{"compound": "Ag1 Li5 O4", "space_group": "I4̄", "method": "r2SCANh", "formation energy [eV/atom]": -1.54}
{"compound": "Li2 O2", "space_group": "P4₂/mnm", "method": "r²SCAN", "formation energy [eV/atom]": -1.48, "lab value": "Li2 O2 (hexagonal, P63/mmc): formation enthalpy = -633.9 kJ/mol (298 K)"}
{"compound": "FrCs4AgBi2", "space_group": "R-3m", "method": "r2SCAN+rVV10", "formation energy [eV/atom]": -0.48}
{"compound": "Ni1 Sc6 Si3", "space_group": "Amm2", "method": "r²SCAN", "formation energy [eV/atom]": -0.68}
{"compound": "Br1 Cd1 S2 Sb1", "space_group": "C2/m", "method": "r²SCAN", "formation energy [eV/atom]": -0.64}
{"compound": "Cs1 Ga1 O2", "space_group": "Fmm2", "method": "r2SCAN+U", "formation energy [eV/atom]": -2.02}
{"compound": "Br1 Cu1 Se1 Te1", "space_group": "P2₁/c", "method": "r2SCAN+rVV10", "formation energy [eV/atom]": -0.26}
{"compound": "O4 Ti1 V1", "space_group": "P2₁", "method": "r2SCAN+U", "formation energy [eV/atom]": -2.81}
{"compound": "cubic Pb₂MgWO₆", "method": "r²SCAN", "formation energy [eV/atom]": -2.10}
{"compound": "B1 Ba1 F1 O3 Zn1", "space_group": "P6̄", "method": "HSE", "formation energy [eV/atom]": -2.69}
{"compound": "P2 S4 Se2 Sn1", "space_group": "P1", "method": "rev-vdW-DF2", "formation energy [eV/atom]": -0.24}
{"compound": "Ir2 Si3 Ti3", "space_group": "Cmcm", "method": "r²SCAN", "formation energy [eV/atom]": -0.92}
{"compound": "CaAg2ZrF8", "space_group": "I-4", "method": "r²SCAN", "formation energy [eV/atom]": -3.12}
{"compound": "Li1 N1 Na2", "space_group": "Fm3̄m", "method": "r²SCAN", "formation energy [eV/atom]": 0.33}
{"compound": "TiV2H4", "space_group": "I4/mmm", "method": "r²SCAN", "formation energy [eV/atom]": -0.34}
{"compound": "Ca1 Fe2 O6 Pb1", "space_group": "Fm3̄m", "method": "r2SCAN+rVV10", "formation energy [eV/atom]": -1.84}
{"compound": "Cs3 F4 S2 Sb1", "space_group": "P1̄", "method": "r2SCAN+rVV10", "formation energy [eV/atom]": -2.16}
{"compound": "I1 Mg2 N1", "space_group": "Pna2₁", "method": "r²SCAN", "formation energy [eV/atom]": -0.92}
{"compound": "Mo1 Re2 Te4", "space_group": "P1̄", "method": "GGA-PBE", "formation energy [eV/atom]": -0.18}
{"compound": "Ni2 O5 Sr1", "space_group": "P1̄", "method": "r2SCAN+U", "formation energy [eV/atom]": -1.41}
{"compound": "Ge2 Lu1 Ni1", "space_group": "Immm", "method": "r²SCAN", "formation energy [eV/atom]": -0.66}
{"compound": "Sb1 Se2 Tl1", "space_group": "P1̄", "method": "r2SCAN+rVV10", "formation energy [eV/atom]": -0.38}
{"compound": "ordered K₀.₅Li₀.₅AlSe₂", "space_group": "I4̄", "method": "HSEsol", "formation energy [eV/atom]": -1.18}
{"compound": "Au1 H3 Na2", "space_group": "R3̄m", "method": "GGA-PBE", "formation energy [eV/atom]": -0.19}
{"compound": "Mo1 O6 Rh2", "space_group": "P4₂/mnm", "method": "r²SCAN", "formation energy [eV/atom]": -1.43}
{"compound": "B1 H4 K1", "space_group": "P4/nmm", "method": "GGA-PBE", "formation energy [eV/atom]": -0.37, "lab value": "B1 H4 K1 (Fm-3m): formation enthalpy = -227.4 kJ/mol (298 K)"}
{"compound": "orthorhombic LaGaO₃", "space_group": "Pnma", "method": "GGA-PBE", "formation energy [eV/atom]": -2.65}
{"compound": "Bi1 Br1 O2 Pd1", "space_group": "Cmcm", "method": "r2SCANh", "formation energy [eV/atom]": -0.85}
{"compound": "L12 ZrIr3", "space_group": "Pm-3m", "method": "GGA-PBE", "formation energy [eV/atom]": -0.74}
{"compound": "BeSiO3", "space_group": "Cc", "system": "no spin", "method": "r²SCAN", "formation energy [eV/atom]": -2.90}
{"compound": "NaLi2VO4", "space_group": "Pc", "method": "r²SCAN", "formation energy [eV/atom]": -2.47}
{"compound": "Ba2 O6 Po1 Pu1", "space_group": "C2/m", "method": "r²SCAN", "formation energy [eV/atom]": -2.65}